Calculated properties

When Li4BaAs2 (R-3m, #166) is calculated with TPSSh, the theoretical electronic band gap is 1.14 eV.
We ran LDA on KS (P6_3/mmc, #194) (starting prototype: NiAs) and found that its N(E) within ~0.2 eV of E_F is 1.167 states/eV per atom and its Fermi velocity averaged over the Fermi surface is 2.716 10⁵ m/s.
When YSc2GaC (P4/mmm, #123) is calculated with HSE06, the bulk modulus K is 100 GPa.
We ran r2SCAN on RuIr3 (Pm-3m, #221) (using the ZrIr3 cell parameters) and found that its N(E) within ~0.2 eV of E_F is 1.071 states/eV per atom and its Fermi velocity averaged over the Fermi surface is 5.998 10⁵ m/s.
When AgCuAl2S4 (I-42m, #121) (biaxially strained by +0.5% in the (001) plane) is calculated with HSE06, the unit-cell parameter a is 5.320 Å, the unit-cell parameter c is 11.28 Å, the theoretical density is 3.680 g/cc, the average nearest-neighbour interatomic distance is 2.317 Å, the shortest Al nearest-neighbour distance is 2.279 Å and the longest Al bond length in the first coordination shell is 2.279 Å.
When In3SiCP2N (Pm, #6) is calculated with HSE06 (remark: doubtful: it includes the strain energy of another functional's geometry), the formation energy per atom is 0.11 eV atom⁻¹.
When InAlPAs (P3m1) (-1.5% uniaxial strain along [1-100]) is calculated with MGGAC, the theoretical electronic band gap is 1.72 eV.
We ran PBEsol on MnOsSi2 (P2_1, #4) (at 3 gigapascals) and found that its longest Os bond length in the first coordination shell is 2.853 Å and its dilatation ΔV/V is -1.195 %.
When PbCd4S3Se2 (R3m, #160) is calculated with HSE06, the theoretical electronic band gap is 1.59 eV.
We ran DD-PBE0 on CaLiSeF (P4/nmm, #129) (using the SrLiSeF cell parameters) and found that its theoretical electronic band gap is 4.41 eV.
When La9Ni2Sn3 (P-3m1, #164) is calculated with PET-OMat-S (machine-learned potential), the lowest zone-centre optic mode frequency (negative when imaginary) is 15.44 1/cm.
When TaMo8 (I4/mmm, #139) (at 1.5 gigapascals) is calculated with r2SCAN, the atomic volume is 15.8 Å3/atom.
We ran PBEsol+SOC on MnCo2Ge (Fm-3m, #225) (biaxially strained by +2% in the (111) plane) and found that its total magnetic moment per atom is 1.25 μB/atom. In the lab, unstrained MnCo2Ge (L21, Fm-3m) shows a saturation moment per atom of 1.28 μB (spontaneous magnetisation at 4.2 or 5 K).
When La4Ir3Ga (Pmm2, #25) (at 3 gigapascals) is calculated with vdW-DF-cx, the N(E) within ~0.2 eV of E_F is 0.576 states/eV per atom.
When Ru6AlSi (P4/mmm, #123) is calculated with PET-OMat-S (machine-learned potential), the G_Hill is 47.94 GPa, the VRH-averaged elastic modulus E is 134.5 GPa, the elastic stiffness c11 is 280.8 GPa, the elastic stiffness c12 is 186.5 GPa, the elastic stiffness c13 is 221.2 GPa and the elastic stiffness c33 is 262.6 GPa.
We ran r2SCAN on NbAu2 (P6/mmm) (-4.5% biaxial strain in the (11-20) plane) (remark: doubtful) and found that its Fermi velocity averaged over the Fermi surface is 5.889 10⁵ m/s.
When Sr2OTe (P4/nmm, #129) (at 8 gigapascals) is calculated with PBEsol, the m_e* is 0.30 m_0.
When WPd4 (I4/m, #87) is calculated with r2SCAN+rVV10, the atomic volume is 14.6 Å3/atom.
When PbB2SnO6 (R-3, #148) is calculated with r2SCAN, the atomic volume is 12.1 Å3/atom.
When AuIn2SnBi (P3m1, #156) (biaxially strained by -1.5% in the (0001) plane) is calculated with BLYP, the N(E) within ~0.2 eV of E_F is 0.520 states/eV per atom, the energy relative to the unstrained structure is 0.945 meV atom⁻¹ and the ⟨σ_∥⟩ (tension positive) is -0.392 GPa.
When MoCr8 (I4/mmm, #139) is calculated with r2SCAN, the atomic volume is 11.8 Å3/atom.
When TiCo7 (Fm-3m, #225) (biaxially strained by -1.5% in the (001) plane) is calculated with PBEsol, the theoretical density is 9.026 g/cc, the average nearest-neighbour interatomic distance is 2.438 Å, the shortest Ti nearest-neighbour distance is 2.438 Å, the longest Ti bond length in the first coordination shell is 2.479 Å and the perpendicular strain ε_⊥ along the (001) normal is 1.803 %.
We ran r2SCAN+D3(BJ) on C16H12N2O8PtS4 (P-1, #2) (at 2 gigapascals) (remark: without LO-TO splitting) and found that its ω_max(Γ) is 3259 1/cm.
We ran PET-OMat-S (machine-learned potential) on Ir3Fe3Pd (Cmcm, #63) (at 3 gigapascals) and found that its atomic volume is 12.8 Å3/atom.
When distorted-rutile NbO2 (I4_1/a, #88) (at 1.5 gigapascals) is calculated with AM05, the theoretical electronic band gap is 0.34 eV. In the lab, NbO2 (I41/a) at ambient pressure shows a band gap of 0.88 eV.
We ran HLE17 on Ti2SnSe6 (P-31m, #162) (at 1 gigapascals) and found that its N(E) within ~0.2 eV of E_F is 0.245 states/eV per atom.
We ran PET-OMat-S (machine-learned potential) on MgNi4Ga3 (R-3m) and found that its lowest zone-centre optic mode frequency (negative when imaginary) is 67.53 1/cm.
We ran PBEsol on Be2CdTe3 (I4/mmm) and found that its atomic volume is 22.0 Å3/atom.
We ran r2SCAN on Ta3GaC2 (P6_3/mmc, #194) and found that its unit-cell parameter a is 3.097 Å, its unit-cell parameter c is 19.00 Å, its theoretical density is 13.39 g/cc and its average nearest-neighbour interatomic distance is 2.299 Å.
When Li4SrAs2 (R-3m, #166) is calculated with PET-MAD-S 1.6 (machine-learned potential) (remark: without LO-TO splitting), the ω_max(Γ) is 421 1/cm.
When TaPt2Ni (I4/mmm) is calculated with PBEsol, the lowest zone-centre optic mode frequency (negative when imaginary) is 121.1 1/cm.
We ran MACE-MPA-0 (machine-learned potential) on La6In2C (Fm-3m, #225) (at 3 gigapascals) and found that its atomic volume is 28.0 Å3/atom.